First-principles data

## amorphous In-Zn mixed oxide with a molar In-to-Zn ratio of 1:5, Zn atom (bonded to 4 O; 3.12 Å from the defect) at interstitial H (charge -1; as a hydroxyl; nearest metals Zn at 2.4 Å, Zn at 2.4 Å, Zn at 2.5 Å, Zn at 2.6 Å and Zn at 2.6 Å)
DFT-r2SCAN results
remark: such values missed their lab check; a learned potential made the glass; it may ionize in a larger cell; metals trap two of the electrons, and in HSE06 such forms are almost never as stable as charge +1; includes a lasting rearrangement of the glass
quadrupole coupling C_Q of ⁶⁷Zn: -13.2 MHz
field-gradient asymmetry η: 0.50